| compound | space group | case | theory | result |
|---|---|---|---|---|
| orthorhombic cesium rubidium palladium hydride Cs₃RbPd₂H₄ | Amm2, No. 38 | - | GGA-PBEsol | mean atomic volume 24.9 A^3/atom |
| hexagonal Sc-Ni-Ga compound Sc₆NiGa₂ | P-62m, No. 189 | neutral Ga antisite on the Sc site (13-fold site), 27-atom host supercell | r²SCAN | average outward relaxation of the first-neighbor shell around the defect -0.016 Å; maximum change in position of a host atom 0.119 Å |